{"formula": "monoclinic Ni-Ag-Ir compound NiAg₂Ir₄", "sg": "Cm, monoclinic", "xc": "HSE06", "formation energy [eV/atom]": 0.48}
{"formula": "monoclinic yttrium iridium oxide YIrO₄", "sg": "P2₁/c, monoclinic", "xc": "SCAN+rVV10", "remark": "doubtful: it includes the strain energy of another functional's geometry", "formation energy [eV/atom]": -2.17}
{"formula": "monoclinic La₂AgP₂O", "sg": "C2/m, monoclinic", "xc": "MS0", "remark": "doubtful: it includes the strain energy of another functional's geometry", "formation energy [eV/atom]": -1.80}
{"formula": "cubic platinum nitride PtN₂", "sg": "Pa3̄, cubic", "xc": "r²SCAN", "remark": "doubtful: it includes the strain energy of another functional's geometry", "formation energy [eV/atom]": 0.37}
{"formula": "orthorhombic nickel aluminum germanide Ni₂AlGe₃", "sg": "C222₁, orthorhombic", "xc": "SevenNet-l3i5 (machine-learned potential)", "formation energy [eV/atom]": -0.31}
{"formula": "monoclinic lanthanum scandium lutetium sulfide La₃ScLu₄S₁₂", "sg": "Pm, monoclinic", "xc": "r²SCAN", "formation energy [eV/atom]": -2.37}
{"formula": "B19 WIr", "sg": "Pmma", "xc": "PET-OMat-S (machine-learned potential)", "formation energy [eV/atom]": -0.30}
{"formula": "monoclinic platinum iron silicide Pt₂Fe₃Si₂", "sg": "C2/m, monoclinic", "xc": "r²SCAN", "formation energy [eV/atom]": -0.34}
{"formula": "tetragonal palladium silicide Pd₃Si", "sg": "I4̄, tetragonal", "xc": "r²SCAN", "formation energy [eV/atom]": -0.59, "experimental value": "Pd3Si (Pnma): formation enthalpy = -253 kJ/mol (298 K)"}
{"formula": "Ti6AsPO", "sg": "Cm", "xc": "HSE06", "remark": "doubtful: it includes the strain energy of another functional's geometry", "formation energy [eV/atom]": -1.33}
{"formula": "monoclinic barium zinc oxide Ba₂ZnO₃", "sg": "C2/c, monoclinic", "xc": "HSE06", "formation energy [eV/atom]": -2.28}
{"formula": "Ti3MoRh", "sg": "Cmcm", "xc": "TM", "remark": "doubtful: it includes the strain energy of another functional's geometry", "formation energy [eV/atom]": -0.41}